Computed values

BaB2S4 (Cc)
functional: HSE06@PBE
calculated widest gap near the Fermi level: 3.627 eV
calculated gap between filled and empty levels: 3.627 eV

orthorhombic CsRbSnClI5 (Imm2)
functional: AM05
formation energy: -1.06 eV per atom

monoclinic Ti3VO8 (Cm)
functional: DFT (LDA)
magnetic moment: 0.08 μB per atom

hexagonal TaWSe4 (P-6m2), S at the Se position (next to 3 W), 1 out of 16
functional: PET-OMat-S (machine-learned potential)
remark: doubtful: it includes the strain energy of another functional's geometry
substitution energy: -0.31 eV

beta-disilver selenide (1 0 0) surface, 4.5 Å thin film
functional: DFT (LDA)
ionization energy: 5.76 eV

L10 NiFe, Cr at the Fe position, Cr doping level: 12.5%
functional: DFT (PBE)
remark: doubtful
density of states within about 0.4 eV of the Fermi level: 0.790 states/eV per atom
spin polarisation near the Fermi level: -38.73 %
net spin moment of the cell: 19.79 μB
largest spin moment on one atom: 2.657 μB

NiCu4Al5 (Cm), (010) surface, 4.1 Å film
functional: DFT (r2SCAN)
work function: 4.61 eV

orthorhombic indium monoantimonide (InSb) (Pmmn), (0 1 0) facet, 8.8 Å thin film
functional: DFT (PBEsol)
density of states within about 0.2 eV of the Fermi level: 0.385 states/eV per atom